{"formula": "rhombohedral GaHf2Si3", "sg": "#166", "case": "on the lattice of Hf2GaAl3", "xc": "GGA-PBEsol", "computed E_gap [eV]": 0.00}
{"formula": "tetragonal Ag6S2Se", "sg": "#139", "xc": "HSE", "computed E_gap [eV]": 0.00}
{"formula": "Ag4CuGaAs", "sg": "P4/mmm", "xc": "HISS+SOC", "remark": "doubtful: it relaxed to a cell whose proportions differ from the given one's by over 8%", "computed E_gap [eV]": 0.00}
{"formula": "HfZrVN3", "sg": "P63mc", "xc": "HISS", "computed E_gap [eV]": 0.00}
{"formula": "hexagonal V2WC2Si", "sg": "#194", "xc": "HSE", "computed E_gap [eV]": 0.00}
{"formula": "tetragonal KCsH2Cl4", "sg": "#97", "xc": "r2SCANh", "computed E_gap [eV]": 6.71}
{"formula": "triclinic K3RbCs2TeS2Se3", "sg": "#1", "xc": "r²SCAN", "computed E_gap [eV]": 1.22}
{"formula": "trigonal AlGa2BP4", "sg": "#156", "case": "+3% biaxial strain in the (10-10) plane", "xc": "DSH", "computed E_gap [eV]": 1.29}
{"formula": "tetragonal Be2GeTiP4", "sg": "#82", "case": "on the lattice of Be2GeSiP4", "xc": "HSE", "computed E_gap [eV]": 1.46}
{"formula": "orthorhombic TiTaN2", "sg": "#31", "xc": "rMS-RPBEl", "computed E_gap [eV]": 0.00}
{"formula": "Ti2PdAg", "sg": "Fm-3m", "xc": "GGA-PBEsol", "computed E_gap [eV]": 0.00}
{"formula": "rhombohedral Cu4CaP2", "sg": "#166", "case": "on the lattice of CaCu4As2", "xc": "r2SCAN+SOC", "computed E_gap [eV]": 0.00}
{"formula": "monoclinic Ga3SeS", "sg": "#10", "xc": "HSE", "computed E_gap [eV]": 0.00}
{"formula": "Y3As2Bi", "sg": "P-3m1", "xc": "r2SCAN+D3(BJ)-ATM", "computed E_gap [eV]": 0.00}
{"formula": "rhombohedral GeAs2Te4", "sg": "#166", "case": "-1.2% biaxial strain in the (0001) plane", "xc": "r2SCAN+rVV10", "computed E_gap [eV]": 0.30}
{"formula": "orthorhombic GaAlAsBi", "sg": "#26", "xc": "TPSS", "computed E_gap [eV]": 0.00}